- cubic Mo₃Si in Pm3̄n, no. 223, free-standing 0.46 nm thick (111) film, 7 atomic layers, both faces Si-terminated: PBEsol on rescaled r2SCAN geometries N(E_F) 1.03 states/(eV atom)
- cubic TiN in Fm3̄m, no. 225, randomly placed Al atoms on Ti sites, 5.8 per 100 lattice sites, or 12% of the Ti sites: LDA on PBEsol geometries N(E_F) 0.37 states/(eV atom)